{"compound": "amorphous InGaZnO4 quenched at 270 K/ps", "system": "O atom (bonded to 3 In and 1 Zn at 2.03 to 2.30 Å), defect-free, quenched sample 3", "method": "DFT (r2SCAN)", "remark": "such values missed their lab check; a learned potential made the glass", "oxygen-17 quadrupolar coupling C_Q [MHz]": -1.57, "asymmetry ηQ of the quadrupole coupling tensor": 0.57}
{"compound": "Si–Si bond scission by aqueous HF2⁻ in SiH(GeH3)2-SiH3 (SiGe cluster model)", "system": "3 further explicit waters, etchant at 1 mol/L, an alternative to the lowest path found, direct path with no adduct", "method": "ωB97M-V/C-PCM//B3LYP-D4", "remark": "this method missed its lab check", "effective activation Gibbs energy at 25 °C (maximum rise above the lowest preceding minimum, reactants included) [kJ mol⁻¹]": 125.5}
{"compound": "SiC* → C* + Si* on Al/Ni-terminated NiAl(110)", "method": "optB88-vdW//rev-vdW-DF2", "remark": "not checked against measurements", "reaction energy for separately adsorbed reactants and products [eV]": -0.03}
{"compound": "Co adatom on substrate-free graphene with a 5/7-ring tilt grain boundary of misorientation 21.8°", "system": "where it lands, in a periodic sheet of 96 atoms", "method": "r2SCAN+rVV10", "work function of the atom-bearing side [eV]": 4.16}
{"compound": "beta-ZrF4 (100)", "system": "reaction Zr* + 4 F* + SiI4(g) → Zr vacancy + ZrF3I(g) + SiFI3(g) at a top Zr atom (originally bonded to 6 F), 1.54 nm² cell", "method": "HSE06-D3(BJ)//r2SCAN+rVV10", "remark": "r2SCAN+rVV10 missed its lab check on which materials etch", "overall ΔE per removed atom [eV]": 2.96}
{"compound": "gas-phase oxidative addition RhCp(CO) + SiH4 → RhH(SiH3)Cp(CO)", "method": "CCSD(T)//ωB97X-D3(BJ)", "remark": "the same calculation in ωB97M-V missed its lab check on transition metals' reaction enthalpies", "enthalpy of reaction at 298 K [kJ mol⁻¹]": -211.6}
{"compound": "formation of [Zr(C2H3O2)(OH)3(H2O)2] and H2O from [Zr(OH)4(H2O)2] and C2H4O2 in aqueous solution", "system": "ligand, in any protonation state: acetate", "method": "r2SCAN-D4/SMD//B3LYP-D4 with 12 explicit outer waters", "remark": "not checked against measurements, and ωB97M-V/SMD's mean absolute error on binding constants is 1.8 log units", "base-10 logarithm of the equilibrium constant at 25 °C": 3.7}
{"compound": "the gas-phase dissociative ionization e⁻ + Ru(PhEt)(C4H6) → Ru(PhEt)⁺ + 1,3-C4H6 + 2 e⁻", "system": "PhEt: ethylbenzene, ligand: butadiene", "method": "PBE0-D3(BJ)//ωB97X-D3(BJ)", "remark": "not checked against measurements", "reaction threshold energy from thermochemistry at 0 K [eV]": 9.61}